- Cs2PrNpO6 in Fm-3m: DFT-r2SCAN shortest Np–O distance 2.03 Å, shortest Pr–O distance 2.44 Å, shortest Cs–O distance 3.17 Å
- La5Ge3F in I4/mcm: DFT-r2SCAN shortest La–F distance 2.50 Å, Ge–Ge nearest-neighbor distance 2.93 Å, shortest La–Ge distance 3.12 Å
- Tl3PbPu2Te6 in C2/m: r2SCAN+rVV10 shortest Pu–Te distance 3.10 Å, shortest Pb–Te distance 3.23 Å, shortest Tl–Te distance 3.36 Å
- La2SbTe in Pmmn: r2SCAN+rVV10 shortest La–Sb distance 3.19 Å, shortest La–Te distance 3.25 Å
- NaTlZn2F6 in P4/mmm: DFT-r2SCAN shortest Zn–F distance 1.98 Å, shortest Na–F distance 2.77 Å, shortest Tl–F distance 2.86 Å
- NiBi3 in P21/m: r2SCAN+rVV10 shortest Ni–Bi distance 2.69 Å
- FeRh4Si2 in R-3m: DFT-r2SCAN shortest Rh–Si distance 2.40 Å, shortest Fe–Rh distance 2.49 Å
- Ra2YPtO6 in Fm-3m: DFT-r2SCAN shortest Pt–O distance 2.00 Å, shortest Y–O distance 2.23 Å, shortest Ra–O distance 2.99 Å
- LaFe2Al in R3m: DFT-r2SCAN Fe–Fe nearest-neighbor distance 2.43 Å, shortest Fe–Al distance 2.51 Å, shortest La–Al distance 3.09 Å
- La2InGaTe5 in Cmc21: r2SCAN+rVV10 shortest Ga–Te distance 2.65 Å, shortest In–Te distance 3.10 Å, shortest La–Te distance 3.23 Å
- C11H11N3O7 in P-1: r2SCAN+rVV10 shortest H–N distance 1.01 Å, shortest H–O distance 1.01 Å, shortest C–H distance 1.08 Å, shortest C–O distance 1.23 Å, shortest C–N distance 1.33 Å, C–C nearest-neighbor distance 1.34 Å
- Ba2Pt4Zn3Ga in P-4m2: DFT-r2SCAN shortest Pt–Ga distance 2.57 Å, shortest Pt–Zn distance 2.57 Å, shortest Ba–Zn distance 3.37 Å
- ScRhP in P21/m: DFT-r2SCAN shortest Rh–P distance 2.38 Å, shortest Sc–P distance 2.68 Å
- YRu2Ge2B in P4/mmm: DFT-r2SCAN shortest Ru–B distance 2.07 Å, Ge–Ge nearest-neighbor distance 2.41 Å, shortest Y–B distance 2.72 Å
- KNa2ScCl6 in R3: r2SCAN+rVV10 shortest Sc–Cl distance 2.50 Å, shortest Na–Cl distance 2.69 Å, shortest K–Cl distance 2.98 Å
- Ca2LaSbN in P4/mmm: DFT-r2SCAN shortest Ca–N distance 2.45 Å, shortest La–N distance 2.51 Å, shortest La–Sb distance 3.47 Å